Simulation summary

Within r2SCAN+rVV10 shifted to the HSE06 gap, BaSn4Te5 (Immm, No. 71) is found to have a refractive index n (λ → ∞) of 4.93, an electronic contribution to the dielectric constant of 24.3, an index of refraction at 589 nm of 4.19, a zero-frequency electronic birefringence Δn(0) of 0.623, a birefringence at a wavelength of 589 nm of 0.713 and an energy at which direct absorption first reaches 1 per micrometre of 0.86 eV. Within r2SCAN, ordered W0.5Mo0.5Cr (P4/mmm, No. 123) is found to have a main component Vzz of the EFG tensor at W of -0.11 ×10²¹ V/m², a ηQ(W) of 0.00, a main component Vzz of the EFG tensor at Mo of -0.01 ×10²¹ V/m² and a main component Vzz of the EFG tensor at Cr of 0.02 ×10²¹ V/m².